DFT-r2SCAN run on Pd-Cu compound PdCu (space group #166) finished: average DOS within approximately ±0.2 eV of the Fermi level = 0.441 states/eV per atom, average Fermi velocity = 6.528 10⁵ m/s, directionally averaged bare plasma frequency = 6.717 eV, in-plane Drude plasma frequency = 7.004 eV, ωp ∥ c = 6.101 eV, product of resistivity and electron mean free path, averaged over directions = 8.383 10⁻¹⁶ Ω m²
WC run on TaNb3C2N2 (space group #156) finished: average DOS within approximately ±0.2 eV of the Fermi level = 0.515 states/eV per atom